Calculated properties

With r2SCAN+rVV10, we obtain for the etch step (*O)2SiF2 + CF2(g) → (*O)SiF2-CF2-*O (CF2 inserting into the Si-O back bond; once the site has reacted with 1 HF) on amorphous SiO2 with 4.1 F per nm² (at a site with one Si that starts bonded to F at 1.56, F at 1.57, O at 1.60 and O at 1.60 Å, whose 1.60 Å bond breaks, 1.45 nm² cell) (remark: one patch of a glass that a learned potential made; one site of one small amorphous model; the surface is metastable, as it has a lower form; charges from the smooth valence density) a Bader charge of the reacting Si atom at the transition state of 3.25 e, a Bader charge of the reacting O atom at the transition state of -1.43 e and a Bader charge of the reacting C atom at the transition state of 1.18 e.